Simulation summary

* C₁₀H₁₅N₃O₅ (P2₁): r²SCAN+rVV10 mean Bader charge on carbon atoms 0.65 e, mean Bader charge on hydrogen atoms 0.23 e, mean Bader charge on oxygen atoms -1.19 e, mean Bader charge on nitrogen atoms -1.32 e
* TiRhZn₂ (P2₁/m): r2SCAN meta-GGA mean Bader charge on titanium atoms 1.43 e, mean Bader charge on rhodium atoms -1.21 e, mean Bader charge on zinc atoms -0.11 e
* CaYRh₂ (P4/mmm): r2SCAN meta-GGA mean Bader charge on calcium atoms 1.28 e, mean Bader charge on yttrium atoms 1.59 e, mean Bader charge on rhodium atoms -1.44 e
* Ti₂MoGe₂ (P4/mbm): r2SCAN meta-GGA mean Bader charge on titanium atoms 1.31 e, mean Bader charge on molybdenum atoms -0.17 e, mean Bader charge on germanium atoms -1.23 e
* Au₂AlSn₂ (Cmc2₁): r2SCAN meta-GGA mean Bader charge on gold atoms -1.26 e, mean Bader charge on aluminum atoms 1.72 e, mean Bader charge on tin atoms 0.40 e
* Nb₂Ni₉Al (P4/mmm): r2SCAN meta-GGA mean Bader charge on niobium atoms 1.27 e, mean Bader charge on nickel atoms -0.50 e, mean Bader charge on aluminum atoms 1.93 e
* Y₃CoPd (P2₁/m): r2SCAN meta-GGA mean Bader charge on yttrium atoms 1.34 e, mean Bader charge on cobalt atoms -1.52 e, mean Bader charge on palladium atoms -2.50 e
* K₃NbO(AsO₄)₂ (Pnma): r2SCAN meta-GGA mean Bader charge on potassium atoms 0.88 e, mean Bader charge on niobium atoms 2.87 e, mean Bader charge on arsenic atoms 2.81 e, mean Bader charge on oxygen atoms -1.24 e
* Cu2MnSiTe4 (I-42m): r²SCAN+rVV10 mean Bader charge on copper atoms 0.20 e, mean Bader charge on manganese atoms 0.95 e, mean Bader charge on silicon atoms 0.80 e, mean Bader charge on tellurium atoms -0.54 e
* Sr₂AuZn₇ (P-4m2): r2SCAN meta-GGA mean Bader charge on strontium atoms 1.40 e, mean Bader charge on gold atoms -0.99 e, mean Bader charge on zinc atoms -0.26 e
* FrAs₄O₆Cl (P6/mmm): r²SCAN+rVV10 mean Bader charge on francium atoms 0.93 e, mean Bader charge on arsenic atoms 1.78 e, mean Bader charge on oxygen atoms -1.21 e, mean Bader charge on chlorine atoms -0.76 e
* Fr₂RbBiCl₆ (P2₁/c): r²SCAN+rVV10 mean Bader charge on francium atoms 0.89 e, mean Bader charge on rubidium atoms 0.86 e, mean Bader charge on bismuth atoms 1.77 e, mean Bader charge on chlorine atoms -0.73 e
* Sc₂SnS (R3m): r2SCAN meta-GGA mean Bader charge on scandium atoms 1.47 e, mean Bader charge on tin atoms -1.22 e, mean Bader charge on sulfur atoms -1.72 e
* Cs6AuI2Br3 (C2/m): r²SCAN+rVV10 mean Bader charge on cesium atoms 0.82 e, mean Bader charge on gold atoms -0.79 e, mean Bader charge on iodine atoms -0.80 e, mean Bader charge on bromine atoms -0.84 e
* TlEuI₃ (Cmcm): r²SCAN+rVV10 mean Bader charge on thallium atoms 0.63 e, mean Bader charge on europium atoms 1.47 e, mean Bader charge on iodine atoms -0.70 e
* Hf₆NiAl₂ (P-62m): r2SCAN meta-GGA mean Bader charge on hafnium atoms 0.80 e, mean Bader charge on nickel atoms -2.10 e, mean Bader charge on aluminum atoms -1.33 e